Simulation summary

HSE06 run on N on O's site with added H near the interface of amorphous Al2O3 on amorphous InGaZn4O7, 0.3 Å into the amorphous Al2O3 from interface 1 (remark: one site in one model; the glass itself may hold the carrier; includes a wider rearrangement of the stack; an unsure charge correction; this method missed its lab check) finished: transition level above valence band of amorphous InGaZn4O7 (+6/+3) = 0.79 eV
HISS run on interstitial N near the interface of amorphous HfO2 on amorphous InGaZn4O7, 0.6 Å into the amorphous HfO2 from interface 2, bonded to 3 O at charge +5, bonded to 1 Hf + 1 In + 1 O + 1 Zn at charge -1 (remark: one site in one model; a metastable level in HSE06; includes a wider rearrangement of the stack; the same calculation in HSE06 missed its lab check) finished: transition level above valence band of amorphous InGaZn4O7 (+1/0) = 2.87 eV